compound & space group & case & theory & remark & result & measured \\
\hline
the gas-phase ion-pair formation e⁻ + TaCl(NH2) → Ta(NH2)⁺ + Cl⁻ + e⁻ & - & - & PBE0-D3(BJ)//ωB97X-D3(BJ) & not checked against measurements; a ground state's spin is unsure & thermochemical threshold energy at 0 K 8.24 eV & - \\
SiGe (space group F-43m) doped with 3.7×10²⁰ cm⁻³ B occupying 1.56% of the Ge sublattice & - & non-SOC calculation, ordered alloy host at its undoped r2SCAN lattice constants, periodic neutral impurity array & LAK on r²SCAN geometries & the same calculation in HSE06 missed its lab check & computed change in the band gap on doping (between the host-like band edges) -0.011 eV & - \\
CHOH surface species on an Al3Ti(110) slab with aluminum termination & - & - & rev-vdW-DF2 & - & shortest bond from adsorbate C to surface Al 1.96 Å; shortest bond from adsorbate C to surface Ti 2.30 Å; shortest bond from adsorbate O to surface Al 1.87 Å; C-H bond length within the adsorbate 1.09 Å; C-O bond length within the adsorbate 1.60 Å; O-H bond length within the adsorbate 0.98 Å & - \\
second intermediate in the aqueous cleavage of the Si-Si bond of Si(OH)-Si at a corner of a ten-atom cage cut from silicon and capped with H, as on a (111) face (a cluster model of silicon) by F⁻ & - & 3 further explicit waters, etchant at 1 mol/L, associative path; at this point: with the bond broken and a new group on the center & ωB97M-V/SMD//B3LYP-D4 & - & intrinsic atomic orbital charge on the central Si 1.11 e; intrinsic atomic orbital charge on the leaving Si -0.28 e; Si-F Wiberg bond order (new bond) 0.57 & - \\
clean monoclinic HfO2(-111) & - & reaction Hf(NMe2)4 → Hf(NMe2)3* + NMe2* (dissociative adsorption), cell cross-section 1.31 nm² parallel to the surface & r²SCAN+rVV10 & other bonds change too; the saddle covers only a later part of the step & zero-point correction to the activation barrier (from the adsorbed state) -0.03 eV; zero-point correction to the transition-state energy (relative to the separated reactants) -0.04 eV & - \\
dissociation of HfF3Cl⁻ into HfF3⁻ and Cl in the gas phase & - & - & ωB97M-V//ωB97X-D3(BJ) & not checked against measurements & dissociation energy at 0 K 4.71 eV & - \\
Co_4 cluster on monolayer MoSe2 & - & no reaction with the surface & rev-vdW-DF2 & the same calculation in r2SCAN+rVV10 missed its lab check; rests on an intact structure that is metastable against reacting with the surface & energy of the heaped or upright form less the flat-lying form -1.03 eV & - \\
interstitial O in amorphous In-Ga-Zn oxide (In:Ga:Zn = 1:4:1) & - & at a site where it rests at charge 0 as a peroxide ion, with O bonded to Ga at 1.90 Å, Zn at 2.00 Å, and O bonded to Ga at 2.00 Å, Ga at 2.18 Å & HISS & a learned potential made the glass; not checked against measurements, and a related check on crystals missed; a single hole may be bound too weakly; one site in one model & effective correlation energy U 0.45 eV & - \\
(010) facet of beta-phase Ga2O3 hydroxylated to 5.8 terminal and 5.8 bridging OH sites per nm² & - & band of the bend of OH bonded to two Ga (the 6th highest in wavenumber of 6 such; 2 modes per cell), cell covering 1.4 square nanometres & PBEsol & not checked against measurements; rough, from few k-points & infrared intensity (per cell, summed over both in-plane directions) 600 km/mol & - \\
the reaction NO* → N* + O* on N/Ti-terminated TiN(100) & - & - & r²SCAN+rVV10//rev-vdW-DF2 & not checked against measurements & reaction energy (each species adsorbed separately) -1.26 eV & - \\
gas-phase reaction SiH3(OtBu) → SiH3(OH) + Me2C=CH2 & - & - & transition-state theory on CCSD(T)//PBE0-D3(BJ) & not checked against measurements & log10 of the high-pressure rate constant in s⁻¹ (200 °C) -13.1; log10 of the high-pressure rate constant in s⁻¹ (300 °C) -8.4; log10 of the high-pressure rate constant in s⁻¹ (400 °C) -5.1 & - \\
rhodium aluminide & Pm-3m & - & r²SCAN & - & lattice constant a 2.976 Å & a = 2.98 Å (CsCl type) \\
monoclinic zirconium oxide & P21/c & Ba incorporated on the Zr sublattice, q = -2 & r²SCAN & HSE06 may give another structure & Bader charge of O (mean over 2 atoms 2.4 Å from the defect's centre, the lower in value of 2 sorts there) -1.32 e; Bader charge of O (one atom 2.4 Å from the defect's centre, the higher in value of 2 sorts there) -1.27 e; Bader charge of O (one atom 2.5 Å from the defect's centre) -1.33 e; Bader charge of O (mean over 2 atoms 2.6 Å from the defect's centre, the lower in value of 2 sorts there) -1.35 e; Bader charge of O (one atom 2.6 Å from the defect's centre, the higher in value of 2 sorts there) -1.29 e; Bader charge of Zr (one atom 3.4 Å from the defect's centre) 2.62 e & - \\
β-Si3N4(0001) with 6.0 NH2 and 6.0 NH per nm² & - & N atom (in C4H14HfN3; bonded to 2 C and Hf; one of 2 alike) of the adsorbed product of the step N-Hf(NMe2)3* + NH3 → N-Hf(NH2)(NMe2)2* + HNMe2 (earlier: Hf(NMe2)4 binds at N-H and loses NMe2 as HNMe2), coverage 0.67 per nm² & HSE06 ΔSCF on r²SCAN+rVV10 geometries & not checked against measurements; the product may have lower forms & core-level N 1s binding-energy shift (relative to N bonded to 2 C and Hf in gaseous Hf(NMe2)4) -1.84 eV & - \\
SiH3F(ads) → SiH2F(ads) + H(ads) on Si-terminated IrSi(011) (axes b < a < c) & - & - & rev-vdW-DF2 & this method missed its lab check; it probably has a faster way to split; DFT didn't follow the whole path; the saddle is mainly another motion than the bond's breaking & activation barrier from the adsorbed reactant 0.00 eV; energy of the transition state relative to the gas-phase reactant -0.29 eV & - \\
reaction ScCp3(g) + 3 AlH3(N(CH3)3)(g) → Al3Sc(s) + 3 CpH(g) + 3 N(CH3)3(g) + 3 H2(g) & - & - & optB88-vdW//rev-vdW-DF2 & this method missed its lab check, putting depositions too far uphill & electronic reaction energy 2.15 eV; reaction free energy with each gas at 1 bar (200 °C) -1.06 eV; reaction free energy with each gas at 1 bar (300 °C) -1.71 eV; reaction free energy with each gas at 1 bar (400 °C) -2.36 eV & - \\